According to PBE+D3(BJ), MoSSe (P-6m2) has an a of 3.210 Å and a lattice parameter c of 12.40 Å.